r2SCAN+rVV10 gives the point defect Se_O (2-fold site) in Rb3NaW2O8 in P-3m1 (on 1 of 24 sublattice sites) a substitution energy E_sub of 2.93 eV. r²SCAN gives the point defect Si_Ge in Mn2PtGe in P4/mmm (on 1 of 8 sublattice sites) a substitution energy E_sub of -0.25 eV. r²SCAN predicts that the point defect Ge_Ga (site 2 of 3) in Ca2Au3Ga4Al in C222 (on 1 of 12 sublattice sites) has a substitution energy E_sub of 0.41 eV. r2SCAN+D3(BJ) predicts that the point defect Ti_Sn in Ruddlesden-Popper Ba2SnO4 (on 1 of 5 sublattice sites) has a substitution energy E_sub of -4.51 eV. MACE-MPA-0 (machine-learned potential) predicts that the point defect Cl_P in Y6SbP2Se3 in P-1 (on 1 of 6 sublattice sites) has a substitution energy E_sub of 0.86 eV. r2SCAN+rVV10 gives Pb substituting for In in AgCd2InS4 in I-42m (1 in 5) a substitution energy E_sub of 1.69 eV. r²SCAN predicts that the point defect Sn_Al (site 1 of 3) in Hf2CoAl8 in Cmmm (on 1 of 24 sublattice sites) has a substitution energy E_sub of 1.13 eV. HSE06 predicts that the point defect Ni_W in HfWSi in Pnma (on 1 of 8 sublattice sites) has a substitution energy E_sub of 0.30 eV. HSE06 predicts that the point defect N_C in Ti3PtC2 in P63/mmc (on 1 of 16 sublattice sites) has a substitution energy E_sub of -1.83 eV. HSE06 gives the point defect Co_Nb in Nb3Se4 in P63/m (on 1 of 12 sublattice sites) a substitution energy E_sub of 1.24 eV. SevenNet-0 (machine-learned potential) gives the point defect Fe_Pt in Pt (on 1 of 27 sublattice sites) a substitution energy E_sub of -0.09 eV. HSE06 gives the point defect Co_Al in B8 AlP (on 1 of 18 sublattice sites) (remark: doubtful: it includes the strain energy of another functional's geometry) a substitution energy E_sub of 0.82 eV.